{"formula": "In8PAs6Sb", "sg": "Cm", "case": "neutral As vacancy (site 2 of 6), 32-atom cell, from the pure elements", "xc": "PET-MAD-S 1.6 (machine-learned potential)", "energy of formation [eV]": 2.61}
{"formula": "MoPd2", "sg": "I4/mmm, #139", "case": "neutral interstitial O (O_i), 27-site supercell, μ_Pd at the Pd-rich limit", "xc": "r2SCAN meta-GGA", "energy of formation [eV]": -0.64}